fluorite-type AuGa2, (331) face by PBE -> surface energy 0.6 J/m2
Cs2SeBr6 in Fm-3m by r2SCAN+rVV10 -> computed band gap 2.0 eV